1. YCuAu2 [Pmmn], (211) surface: r2SCAN+rVV10 γ_surf 1.28 J m-2